DFT results

HISS gives Cu2V2O7 in Fdd2 (remark: not the ground state) a net moment of 0.18 μB per atom.